DFT results

We ran r2SCAN meta-GGA on AuZn2(101) surface (Pnma) and found that its work function is 4.28 eV.

We ran r2SCAN meta-GGA on the (11-22) surface of Ti2Nb (P6/mmm) and found that its work function is 3.88 eV.

When Ag2Hg(101) surface (Immm) is calculated with r²SCAN+rVV10, the work function is 4.56 eV.

When Sc2ReRu(311) surface (Fm-3m) is calculated with r2SCAN meta-GGA, the work function is 3.44 eV.

When K2PdP2(041) surface (Cmcm) is calculated with r²SCAN+rVV10, the work function is 1.96 eV.

We ran r2SCAN meta-GGA on the (101) surface of ScGe2 (Cmcm) and found that its work function is 4.03 eV.

When Sc2MoC3(01-11) surface (P-3m1) is calculated with r2SCAN meta-GGA, the work function is 2.55 eV.

When Nb3Bi2(0001) surface (R-3m) is calculated with r2SCAN meta-GGA, the work function is 4.40 eV.

When YNbB4(110) surface (Pbam) is calculated with r2SCAN meta-GGA, the work function is 3.79 eV.

When Mo2SiAs(11-24) surface (P-6m2) is calculated with r2SCAN meta-GGA, the work function is 4.44 eV.

When the (10-11) surface of MoB4 (R-3m) is calculated with r²SCAN+rVV10, the work function is 5.66 eV.

We ran r²SCAN+rVV10 on Hf2Au3(001) surface (I4/mmm) and found that its work function is 5.06 eV.

When LiNi2Al(331) surface (Fm-3m) is calculated with r2SCAN meta-GGA, the work function is 3.96 eV.

When YSc2Zr2N5(10-17) surface (R-3m) is calculated with r2SCAN meta-GGA, the work function is 1.99 eV.

When ScBC(10-12) surface (P63/mmc) is calculated with r2SCAN meta-GGA, the work function is 3.60 eV.

We ran r2SCAN meta-GGA on orthorhombic perovskite CaCoO3(011) surface and found that its work function is 5.60 eV.